DFT results

Crystal  System  Functional  Remark  Segregation energy from an interstitial site in bulk Ir (negative if bound) (most stable site) [eV]
hydrogen solute at the Σ7 CSL symmetric tilt boundary (321)[-111] in fcc iridium  area per solute atom of 0.83 nm²  RPBE  the same calculation in r2SCAN missed its lab check  -0.68